Calculated properties

DFT-LDA predicts that cubic perovskite CaTiO3 (at 6 GPa) has a frequency of the lowest Γ-point optical mode (negative values denote imaginary frequencies) of -137.7 cm^-1.

PET-OMAD-S (machine-learned potential) predicts that monoclinic Ga1 I1 Mg1 Te2 (P2/m, No. 10) has a frequency of the lowest Γ-point optical mode (negative values denote imaginary frequencies) of 34.62 cm^-1.

PBE+D3 gives rhombohedral Au1 Bi1 F2 H2 (R3m, No. 160) a frequency of the lowest Γ-point optical mode (negative values denote imaginary frequencies) of -507.3 cm^-1.

MACE-MPA-0 (machine-learned potential) predicts that orthorhombic Co2 In1 Ni1 (Cmmm, No. 65) has a frequency of the lowest Γ-point optical mode (negative values denote imaginary frequencies) of -67.81 cm^-1.